Compound	Space group	System	Functional	Bader charge of one O atom 1.5 Å from the defect center [e]	Bader charge of one O atom 2.1 Å from the defect center [e]	Bader charge of one Hf atom 2.1 Å from the defect center [e]	Bader charge of one Hf atom 2.2 Å from the defect center [e]	Bader charge of one O atom 2.3 Å from the defect center [e]	Bader charge of one Hf atom 2.3 Å from the defect center [e]
monoclinic HfO2	P21/c	C on O's site next to interstitial Li, charge +1, on the O site with 4 Hf at 2.14 to 2.25 Å	r2SCAN meta-GGA	-1.15	-1.38	2.53	2.51	-1.34	2.57